Computed values

orthorhombic CrGa2Mn3 in Amm2 / MACE-MPA-0 (machine-learned potential) / formation energy -0.12 eV per atom
Cs2PdTe2 in Immm / r²SCAN+rVV10 / calculated band gap 0.99 eV